Calculated properties

- RbAu3O2 (space group P-3m1): r²SCAN+D3(BJ) electron effective mass m* 1.21 m_0